Calculated properties

formula	space group	method	result
tetragonal B2AsP	P-4m2	r2SCAN shifted to the HSE06 gap	long-wavelength refractive index 2.92; ε∞ 8.50; RI at 589 nm 3.07; long-wavelength refractive-index anisotropy 0.012; optical anisotropy Δn (589 nm) 0.009; direct absorption onset at α = 1 μm⁻¹ 3.48 eV
tetragonal Mg30AlVO32	P4/mmm	r2SCAN+U	magnetic moment per atom 0.05 μB per atom
monoclinic Ag2PbFeF8	P2/m	r2SCAN+U	magnetic moment per atom 0.33 μB per atom
tetragonal Pt12In3Bi	P4/mmm	r2SCAN	n(Bi 6s) per atom summed over filled states 1.8; DOS-weighted average of E − EF over occupied Bi 6s states -11.36 eV; n(Bi 6p) per atom summed over filled states 2.8; DOS-weighted average of E − EF over occupied Bi 6p states -5.53 eV
cubic Ba4LaBi3O12	Im-3m	r2SCAN	(Vxx − Vyy)/Vzz at the Bi site 0.00; magnitude of CQ(Bi) 312 MHz; max. NQR freq. (Bi) 52.0 MHz
trigonal La3Cu2Zn2P4	P-3m1	r2SCAN	formation energy -1.01 eV atom⁻¹
rhombohedral BaCdSbI	R-3m	r2SCAN+rVV10	electric field gradient (EFG) Vzz at barium nuclei 0.35 ×10²¹ V/m²; (Vxx − Vyy)/Vzz at the Ba site 0.00; magnitude of CQ(Ba) 1.99 MHz; max. NQR freq. (Ba) 0.993 MHz; electric field gradient (EFG) Vzz at cadmium nuclei 0.56 ×10²¹ V/m²; (Vxx − Vyy)/Vzz at the Cd site 0.00
monoclinic Sr2CaIn2As4	C2/m	HSE06	theoretical Eg (direct) 0.93 eV; theoretical Eg (with SOC) 0.73 eV